First-principles data

crystal  case  method  remark  result
intermediate in the aqueous cleavage of the Sn-O bond of Sn(CH3)(OH)2-OSn(OH)2CH3 (a cluster model of a tin-oxo resist) by HF  3 further explicit waters, etchant at 1 mol/L, a path on which the metal first binds the new group; at this point: with the bond whole and a new group other than water on the metal  ωB97M-V/SMD//B3LYP-D4  -  Wiberg bond order between the central Sn and the leaving O 0.48; charge of the central Sn in Knizia's intrinsic atomic orbital scheme 1.88 e; IAO atomic charge on the departing O atom -0.85 e; Sn-F Wiberg bond order (new bond) 0.44
Mo substituting for Si at the coincidence interface of Si-terminated CoSi2(111) with Ta-terminated WC-type TaN(0001)  one solute atom per 0.86 nm², matched at 7:12 surface cells, rotated by 10.9°, TaN strained by -2.2% and -2.2%  RPBE  the same calculation in r2SCAN missed its lab check; an idealized interface, with no sites tried inside the TaN; may depend strongly on the coverage; the conductor would break within itself first  solute-induced change in the work of separation per solute atom in the Rice-Wang model, solute on the CoSi2 side after fracture (negative = embrittling) 0.33 eV